a-InGaZnO (In:Ga:Zn = 10:1:1), O atom (of a hydroxyl; neighbours In at 2.12 Å (which has 6 O), In at 2.27 Å (5 O), In at 2.31 Å (6 O); H at 1.002 Å; 1.0 Å from the defect) at interstitial H (charge +1; as a hydroxyl; nearest metals In at 2.7 Å, In at 2.7 Å, In at 2.8 Å, In at 2.8 Å and In at 2.9 Å), 1 eV broadening, energy scale calibrated to ZnO's measured peak / r²SCAN with half a core hole (remark: not checked against measurements; a learned potential made the glass) / peak absorption cross section at the oxygen K edge (1st peak out of 2) 0.89 Mb / O K-edge XANES peak height (absolute cross section, 2nd of 2 peaks) 1.44 Mb
surface of dried amorphous SiO2, with exposed Si atoms under strain and 1.4 free OH per square nanometre, surface O atom (bonded to O and Si; 0.7 Å below the adsorbate-free surface's top heavy atom; one of 2 alike) beside reacted F2 (split into 2 × F (on Si)), coverage 0.69 per nm² / HSE06 ΔSCF on r²SCAN+rVV10 geometries (remark: its lab check passed, but had no case like this; one small patch, and a learned potential made the glass; the surface is metastable, as it has a lower form; other products may be lower; less sure, as electrons probably drifted into a level that the hole pulls down) / O 1s core-level binding energy (CLBE, from the surface's pre-adsorption vacuum level, aligned to one measured peak) 539.54 eV / oxygen 1s core-electron binding energy shift (ΔCEBE) from the same level in the substrate 1.38 eV
Ir cluster of 5 atoms on β-Si3N4(10-10) carrying 4.5 NH2/nm² and 4.5 NH/nm², unreacted with the surface / DFT-PBEsol (remark: the same calculation in r2SCAN+rVV10 missed its lab check; may include a change of the surface itself; rests on an intact structure that is metastable against reacting with the surface; the flat form isn't level) / energy of the heaped or upright form less the flat-lying form -0.74 eV
the gas-phase ion-pair formation e⁻ + SiH(NSi2H6) → Si(NSi2H6)⁺ + H⁻ + e⁻ / PBE0-D3(BJ)//ωB97X-D3(BJ) (remark: not checked against measurements) / thermochemical reaction threshold ΔE(0 K) 8.88 eV
bare m-HfO2(001) surface, O atom (in CH3O; bonded to C, and to Hf of the surface; accepting an H bond from O) of reacted MeOH (split into CH3O (on Hf) and H (on O)), coverage 0.95 per nm² / HSE06 ΔSCF on r²SCAN+rVV10 geometries (remark: not checked against measurements; the surface is metastable, as it has a lower form; other products may be lower) / shift in oxygen 1s binding energy from that of oxygen bonded to hydrogen and carbon in methanol vapour -2.16 eV
bare Mo(110), ordered monolayer of the amine C10H6F17N (R-NH2 → RNH2*, R = 1H,1H,2H,2H-perfluorodecyl) / rev-vdW-DF2 (remark: this kind of calculation missed its lab check) / molecular areal density of lowest energy per molecule (candidates 2.38, 2.86 and 3.58) 2.38 molecules/nm²
organosilicate glass (SiCOH) with one methyl group to three Si (modelled as Si30C10O55H30), one HCl molecule, at one cell's lowest site, centred 2.85 Å from the nearest atom of the undisturbed glass, closest contact H to O 1.98 Å / r²SCAN+rVV10 (remark: not checked against measurements; the glass is a bond-switching model) / solution energy E_sol (gas-phase reference, negative = bound) -0.43 eV / E_sol(with ZPE) − E_sol(without ZPE) 0.04 eV
gas-phase dissociative electron attachment e⁻ + tBuI → tBu + I⁻, parent molecule: tert-butyl iodide / ωB97M-V//ωB97X-D3(BJ) (remark: not checked against measurements) / thermochemical reaction threshold ΔE(0 K) -0.71 eV
H-covered AlN(0001)-(2×2) surface with N adatoms, reaction AlCl3(g) + H* → AlCl2* + HCl(g) (exchange with a surface group; the molecule's Cl atom bonds to the surface group's H atom, and the rest of the molecule stays on the surface) at a surface N adatom, 1.00 nm² cell / RPBE//r²SCAN+rVV10 (remark: not checked against measurements) / adsorption energy before reaction (negative if bound) -0.86 eV / energy change on going from the separated reactants to the separated products 0.56 eV
gaseous MgCp(NEtMe) / PBE0-D3(BJ) / total dipole moment 0.94 D / energy of the highest-lying occupied molecular orbital -5.12 eV / computed E_gap (HOMO-LUMO) 4.74 eV / ZPE 506.0 kJ/mol / S°(298 K) 450 J/(mol K) / harmonic IR peak position of the most intense band 803 cm^-1
wurtzite GaN, substitutional antimony on the nitrogen site, charge +2, spin 1, about C1 symmetry, nucleus: Ga with 3 N at 1.89 to 1.92 Å and 1 Sb at 2.47 Å, 2.47 Å from the atom with the most spin / PBEsol on HSE06 geometries (remark: the ground state is unsure; the isotropic part lacks core polarization) / gallium-69 contact hyperfine constant -23.4 MHz / ⁶⁹Ga anisotropic hyperfine parameter b (A∥ = a + 2b) 10.4 MHz
oxidative addition Pt(CH3)2(g) + SiH4(g) → PtH(SiH3)(CH3)2(g) / CCSD(T)//ωB97X-D3(BJ) (remark: the same calculation in ωB97M-V missed its lab check on transition metals' reaction enthalpies; a species has a lower, rearranged form; the bond is only partly broken in the product) / molar reaction enthalpy Δ_rH at T = 298 K -89.6 kJ/mol
HfCl4 on the bare Y2O3(111) surface, bixbyite structure, coverage 0.52 per nm², intact / RPA@PBEsol//r²SCAN+rVV10 (remark: not checked against measurements; at best metastable, as a reacted form is lower in r2SCAN+rVV10) / adsorption energy E_ads (negative = exothermic) -3.61 eV
Pb in Fm-3m, slip by 1/2[1-10] on (111) / DFT-r2SCAN (remark: not checked against measurements) / unstable stacking fault energy γ_usf with relaxation only normal to the slip plane 106 mJ/m² / normalized displacement at the GSFE curve maximum, with atoms relaxed only normal to the fault plane 0.5 / theoretical shear strength from the maximum slope of the γ-surface slip path, with relaxation only perpendicular to the slip plane 1.04 GPa
MoOCl4 adsorbed on clean cubic TaN(100) (distorted), coverage 0.65 per nm², intact / rev-vdW-DF2 (remark: the same calculation in r2SCAN+rVV10 missed its lab check; partly dissociated, with a bond stretched by over 18%; the thin slab distorts; the surface is metastable, as it has a lower form; at best metastable, as a reacted form is lower in r2SCAN+rVV10) / adsorption energy E_ads (negative = exothermic) -6.60 eV
bare Ru(0001), reaction Ru(EtCp)2 → C14H17Ru* + H* (by C-H scission; Ru(EtCp)2 = bis(ethylcyclopentadienyl)ruthenium) at a full inhibitor layer of hexamethyldisilazane (bound by SiMe3(NHSiMe3) → Si2C6H18N* + ½ H2; 1.9 per nm²), less one molecule per cell,, 1.57 nm² cell / optB88-vdW//r²SCAN+rVV10 (remark: not checked against measurements; a higher saddle may lie on the way; other bonds change too) / apparent barrier (transition state vs. separated reactants) -0.91 eV / transition-state energy difference between the inhibited and uninhibited surfaces (inhibited − uninhibited, each at its best site) 0.76 eV